Simulation summary

Formula  System  Theory  Remark  Valence band edge of the top half of the slab, referenced to the vacuum level [eV]  CBM of the slab's upper half vs. vacuum [eV]
a rearranged form of fluorinated α-Al2O3(1-102), with terminal F and bridging F, after adsorbing 4.9 HF per nm²  1.22 nm² cell  HSE06//r²SCAN+rVV10  a rebuilt layer, which a real surface needn't reach  -9.40  -1.81
4H-SiC(000-1):H (1 ML H on the top C layer) after substitution of 9.2 H nm⁻² by Br  cell area 0.98 nm²  HSE06//r²SCAN+rVV10  a rebuilt layer, which a real surface needn't reach; on the hexagonally stacked one of this polytype's two terraces; r2SCAN+rVV10 missed its lab check on level shifts  -5.57  -3.41